CO<sub>2</sub> [No. 205] (at 1 GPa) was studied in DD-RSH-CAM, where its calculated bandgap energy equals 12.5 eV. Within HSE06, Sn3Ge2SiN8 [R3m] is found to have a calculated bandgap energy of 2.0 eV. SrPbTeO<sub>6</sub> [No. 149] (on the lattice of SrSnTeO6) was studied in mTASK, where its calculated bandgap energy equals 3.7 eV. CaMnIrGe<sub>2</sub> [No. 119] was studied in LDA, where its calculated bandgap energy equals 0.0 eV. Within r2SCAN, TaW2Ti4Cu2 [C2/m] (on the lattice of TaW2Ti4Mo2) is found to have a calculated bandgap energy of 0.0 eV. Ag<sub>4</sub>SiGeS<sub>6</sub> [No. 8] was studied in TPSS, where its calculated bandgap energy equals 1.0 eV. C<sub>6</sub>Cl<sub>4</sub>O<sub>2</sub> [No. 14] (+0.75% biaxial strain in the (001) plane) was studied in DSH, where its calculated bandgap energy equals 4.4 eV. Within r2SCAN, W<sub>3</sub>Pt<sub>2</sub> [No. 194] is found to have a calculated bandgap energy of 0.0 eV. Pt<sub>3</sub>Mg<sub>7</sub> [No. 229] was studied in OFR2, where its calculated bandgap energy equals 0.0 eV. L12 TiIr<sub>3</sub> (at 6 GPa) was studied in HSE06, where its calculated bandgap energy equals 0.0 eV. cotunnite-type SnCl<sub>2</sub> (started as P21/c) was studied in vdW-DF-cx, where its calculated bandgap energy equals 3.1 eV. When it is measured, the band gap is 3.9 eV. Cr<sub>6</sub>CoNi [No. 187] was studied in PBEsol+DMFT, where its calculated bandgap energy equals 0.0 eV.